Simulation summary

PtS$_2$ (platinum disulfide) in P$\bar{3}$m1, 2D sheet, 3-layer-thick film
functional: GGA-PBEsol
average electron effective mass: 0.38 m_0

Al$_2$O$_3$ (alumina), (100) thin film, ~12 Å thick
functional: HSE06@PBE
calculated band-gap energy: 6.18 eV

Ba2ScTaO6 in Amm2, neutral Cu interstitial, 30-atom cell
functional: GGA-PBE
largest host-atom relaxation distance: 0.520 Å

YNbO4 in P2/c
functional: GGA-PBEsol
remark: without LO-TO splitting
ω$_{max}$(Γ): 794 cm^-1
lab value: YNbO4 (M fergusonite (monoclinic), C2/c): highest zone-centre phonon 815 cm⁻¹ (powder, Raman-active modes only, Raman spectroscopy)

B$_6$P (boron subphosphide) in R$\bar{3}$m
functional: LDA
average volume per atom: 8.5 Å^3/atom

HfMoN2 in P-6m2
functional: PET-OMat-S (machine-learned potential)
Voigt–Reuss–Hill shear modulus: 74.16 GPa
Young's modulus E in the Hill approximation: 202.5 GPa
C11: 358.1 GPa
C12: 268.2 GPa
C13: 127.0 GPa
C33: 491.3 GPa

ordered In$_{0.2}$Al$_{0.8}$Sb in P1, neutral Va$_{Sb}$ defect (site 3 of 5), 30-atom host supercell
functional: r²SCAN
remark: doubtful: the moment doesn't fit the electron count, so bands are partly filled on this k-mesh
net spin magnetic moment per cell: 0.778 μB
largest local spin magnetic moment μ$_{spin}$: 0.119 μB

ordered Hg$_{0.5}$Zn$_{0.5}$O (110) surface in Cmmm, 12.2 Å thick film
functional: PBE+D4
WF: 5.72 eV

rutile VO2 in P42/mnm, (100) surface, 4.5 Å film
functional: r²SCAN
density of states within about 0.2 eV of the Fermi energy: 0.334 states/eV per atom
spin polarisation in the vicinity of the Fermi level: 100 %
largest local spin magnetic moment μ$_{spin}$: 1.088 μB

CuAl (10$\bar{1}$0) surface in R$\bar{3}$m, 5.6 Å thick film
functional: GGA-PBEsol
WF: 4.44 eV

Al$_2$Ba$_3$Si$_2$ (010) surface in Immm, 5.1 Å thick film
functional: r²SCAN
WF: 2.25 eV

B3 aluminum arsenide (110) surface, 14.1 Å thick film
functional: GGA-PBE
ionization potential: 5.19 eV
lab value: AlAs (F-43m): ionisation energy 6 eV